OH/NH-covered β-Si3N4(0001), with 6.0 OH nm⁻² and 6.0 NH nm⁻², reaction OH* + EtOH → OEt* + H2O (EtOH = ethanol), 1.50 nm² cell, gas at 10 Pa by transition-state theory on r2SCAN+rVV10 (remark: this method missed its lab check on sticking probabilities; the slab has a lower form) → Arrhenius activation energy for reaction from the adsorbed state (250 °C) 2.10 eV, log10 of the first-order pre-exponential factor for reaction of the adsorbed species in s⁻¹ at 250 °C 12.0, log10(k/s⁻¹) from the adsorbed state at 250 °C -8.2, common logarithm of the rate coefficient for the reverse process (per second) at 250 °C -6.0, log10 of the reactive uptake coefficient at 250 °C -18.4
bare Ru(0001), reaction Ru(EtCp)2 → C14H17Ru* + H* (by C-H scission; Ru(EtCp)2 = bis(ethylcyclopentadienyl)ruthenium) at a full inhibitor layer of 1-hexyne (bound by BuCCH → C6H9* + ½ H2; 6.3 per nm²), less one molecule per cell,, 1.57 nm² cell, gas at 10 Pa by transition-state theory on r2SCAN+rVV10 (remark: not checked against measurements; with estimated vibrations) → Arrhenius activation energy for reaction from the adsorbed state (250 °C) 2.27 eV, log10 of the first-order pre-exponential factor for reaction of the adsorbed species in s⁻¹ at 250 °C 12.8, log10(k/s⁻¹) from the adsorbed state at 250 °C -9.0, common logarithm of the rate coefficient for the reverse process (per second) at 250 °C 11.6, log10 of the reactive uptake coefficient at 250 °C -22.3
a-SiO2 with an OH site density of 4.1 sites/nm², reaction O-H* + Ru(EtCp)(dmpd) → O-Ru(EtCp)* + Hdmpd (Ru(EtCp)(dmpd) = (2,4-dimethylpentadienyl)(ethylcyclopentadienyl)ruthenium), 1.45 nm² cell, gas at 10 Pa by transition-state theory on r2SCAN+rVV10 (remark: this method missed its lab check on sticking probabilities; an approximate top, which may be no true saddle; one patch of a glass that a learned potential made; the slab has a lower form) → Arrhenius activation energy for reaction from the adsorbed state (250 °C) 0.56 eV, log10 of the first-order pre-exponential factor for reaction of the adsorbed species in s⁻¹ at 250 °C 12.7, log10(k/s⁻¹) from the adsorbed state at 250 °C 7.3, common logarithm of the rate coefficient for the reverse process (per second) at 250 °C 9.6, log10 of the forward rate per site in s⁻¹ at 250 °C, ignoring the reverse reaction 3.7
bare amorphous HfO2 substrate, reaction Hf(NEtMe)4 → Hf(NEtMe)3* + NEtMe* (Hf(NEtMe)4 = tetrakis(ethylmethylamido)hafnium), 1.19 nm² cell, gas at 10 Pa by transition-state theory on rev-vdW-DF2//r2SCAN+rVV10 (remark: this method missed its lab check on sticking probabilities; crowded by its periodic images; one patch of a glass that a learned potential made; the adsorbed molecule has a nearly broken bond) → Arrhenius activation energy for reaction from the adsorbed state (250 °C) 0.35 eV, log10(k/s⁻¹) from the adsorbed state at 250 °C 8.7
pristine Mo(110), reaction Mo(PhEt)2 → C16H19Mo* + H* (by C-H scission; Mo(PhEt)2 = bis(ethylbenzene)molybdenum) at a full inhibitor layer of aniline (bound by aniline → C6H6N* + ½ H2; 2.6 per nm²), less one molecule per cell,, 1.54 nm² cell, gas at 10 Pa by transition-state theory on r2SCAN+rVV10 (remark: not checked against measurements; a spectator ligand has slipped on or left its metal; with estimated vibrations) → Arrhenius activation energy for reaction from the adsorbed state (250 °C) 0.04 eV, log10 of the first-order pre-exponential factor for reaction of the adsorbed species in s⁻¹ at 250 °C 13.1, log10(k/s⁻¹) from the adsorbed state at 250 °C 12.7, common logarithm of the rate coefficient for the reverse process (per second) at 250 °C 2.9
bare TiN(100), reaction [C2H5O]* + HfCl4 → Cl* + [C2H5O]HfCl3 at a full inhibitor layer of ethanol (bound by EtOH → C2H5O* + ½ H2; 6.7 per nm²), less one molecule per cell,, 1.78 nm² cell, gas at 10 Pa by transition-state theory on rev-vdW-DF2//r2SCAN+rVV10 (remark: not checked against measurements; from a constrained structure, not a true saddle; the constraint may raise the top; the products lie above the transition state; with estimated vibrations) → Arrhenius activation energy for reaction from the adsorbed state (250 °C) 0.53 eV, log10(k/s⁻¹) from the adsorbed state at 250 °C 7.6, log10 of the reactive uptake coefficient at 250 °C -5.7
pristine Cu(111), reaction HfCp(NMe2)3 → C11H22HfN3* + H* (by C-H scission; HfCp(NMe2)3 = (cyclopentadienyl)tris(dimethylamido)hafnium) at a full inhibitor layer of aniline (bound by aniline → C6H6N* + ½ H2; 5.4 per nm²), less one molecule per cell,, 1.48 nm² cell, gas at 10 Pa by transition-state theory on r2SCAN+rVV10 (remark: not checked against measurements; an unconfirmed saddle; with estimated vibrations) → Arrhenius activation energy for reaction from the adsorbed state (250 °C) 2.12 eV, log10 of the first-order pre-exponential factor for reaction of the adsorbed species in s⁻¹ at 250 °C 12.7, log10(k/s⁻¹) from the adsorbed state at 250 °C -7.7, log10 of the reactive uptake coefficient at 250 °C -22.1
amorphous Al2O3 with 7.2 OH per nm², reaction C3H9OSi* + H2 → C3H10OSi + H* at a full inhibitor layer of (diethylamino)trimethylsilane (bound by SiMe3(NEt2) + H* → SiC3H9* + C4H11N; 2.7 per nm²), 1.11 nm² cell, gas at 10 Pa by transition-state theory on ωB97M-V//r2SCAN+rVV10 (remark: r2SCAN+rVV10 missed its lab check on layers' densities and losses; one patch of a glass that a learned potential made; the slab has a lower form) → Arrhenius activation energy for reaction from the adsorbed state (250 °C) 1.74 eV, log10(k/s⁻¹) from the adsorbed state at 250 °C -6.5, common logarithm of the rate coefficient for the reverse process (per second) at 250 °C 6.7, Arrhenius activation energy of the gaseous product's desorption step, 250 °C 1.26 eV, log10[k_des(product) (s⁻¹)] at 250 °C 6.3, log10 of the reactive uptake coefficient at 250 °C -20.0
pristine W(110), reaction Hf(MeCp)2Me(OMe) → C14H19HfO* + H* (by C-H scission; Hf(MeCp)2Me(OMe) = methoxo(methyl)bis(methylcyclopentadienyl)hafnium) at a full inhibitor layer of pyridine (bound by pyridine → C5H4N* + ½ H2; 4.7 per nm²), 1.48 nm² cell, gas at 10 Pa by transition-state theory on optB88-vdW//r2SCAN+rVV10 (remark: not checked against measurements; the inhibitors move aside, over an unknown barrier; with estimated vibrations) → Arrhenius activation energy for reaction from the adsorbed state (250 °C) 2.44 eV, log10(k/s⁻¹) from the adsorbed state at 250 °C -12.8, log10 of the reactive uptake coefficient at 250 °C -24.2